## regular Si-Si bond with an added H atom near the SiO2/Si0.5Ge0.5(001) interface, Si0.5Ge0.5 strained to Si, d_int = 1.6 Å (in Si0.5Ge0.5, from interface #1)
HSE06 results
remark: one site in one model; its depth differs with its charge; this method missed its lab check
transition level above valence band of Si0.5Ge0.5 (+1/-1): 0.35 eV